Task: estimate the PBE result for a 2D sheet of ZrPtSSe$_{3}$.
Answer: electron effective mass 0.60 electron masses

Q: What does LDA give for WMoS4 [P-6m2] (+5.4% shear strain between [1-100] and [0001]) (remark: doubtful)?
A: The electron effective mass is 0.52 electron masses.

Task: estimate the LDA+U result for TiO$_{2}$ [P4$_{2}$/nmc].
Answer: electron effective mass 0.84 electron masses
When TiO2 (anatase, I41/amd) is measured, the electron mass is 1 m_e (single crystal).

Q: What does r2SCAN give for a 2D sheet of HfZrSiGeTe$_{8}$ (uniaxial ε = +2% along the shortest lattice translation)?
A: The electron effective mass is 0.30 electron masses.

Task: estimate the PBEsol result for open-framework Si (Si24) [Cmcm] (+1.5% biaxial strain in the (100) plane).
Answer: electron effective mass 0.28 electron masses
When unstrained Si (phase not stated) is measured, the electron mass is 0.19 m_e (lowest value of the anisotropic mass).

Q: What does PBE give for ordered Cd$_{0.5}$Zn$_{0.5}$S [P3m1]?
A: The electron effective mass is 0.14 electron masses.

Task: estimate the r2SCAN result for B1 LiCl (+2% isotropic strain within the (001) plane).
Answer: electron effective mass 0.47 electron masses

Task: estimate the LDA result for MgZnSSe [P3m1].
Answer: electron effective mass 0.16 electron masses